DFT results

crystal, case, functional, quadrupole coupling eQVzz/h of ⁶⁹Ga [MHz], net spin on the atom (in its Voronoi cell) [electrons]
GaN (gallium(III) nitride), "pair made of a B dopant on a Ga site and a Mn dopant on a Ga site (B(Ga)–Mn(Ga)), charge +1, spin 3/2, about C1 symmetry, nucleus: Ga with 4 N at 1.93 to 2.00 Å, 3.11 Å from the atom with the most spin", DD-PBE0 on HSE06 geometries, 15.1, 0.009